Simulation summary

[HISS] single oxygen vacancy flanked by 2 N that substitute for 2 O, near the interface of amorphous HfO₂ on amorphous In₂O₃, in the amorphous HfO₂, 5.4 Å away from interface 1 (remark: one site in one model; involves a charge at which two N have bonded as N2 or its anion; the defect moves or rebonds away from this site; includes a wider rearrangement of the stack; an unsure charge correction; the same calculation in HSE06 missed its lab check): thermodynamic charge-state transition energy (+6/+4) measured from the valence band top of amorphous In₂O₃ = 2.65 eV